Simulation summary

crystal  symmetry  method  E_form [eV/atom]
Ca1 Ge2  P-3m1, trigonal  DFT-PBEsol  -0.53
Ir1 La1 Na1 O4  I4mm, tetragonal  DFT-PBE  -1.81
Mo1 S2 Se6 W3  P3m1, trigonal  PBE+D3(BJ)  -0.69
Al1 In1 O3  C2/m, monoclinic  DFT-PBE  -2.17